RPBE on rescaled PBEsol geometries run on Co [P63/mmc], cleavage through a sheet of Se on Co sites in the (0001) plane, 4.78 Se per nm² or 1 per 4 primitive cells of the plane, neutral cell, cut between atomic planes 1.98 Å apart (remark: not checked against measurements) finished: change in unrelaxed cleavage energy per Se atom with respect to the pristine crystal = -1.79 eV, critical cleavage stress σ_c for rigid separation, estimated at the PBEsol peak-stress opening = 20.1 GPa, relative change in maximum cleavage stress compared with the pristine crystal, estimated at the PBEsol peak-stress separation = -30.6 %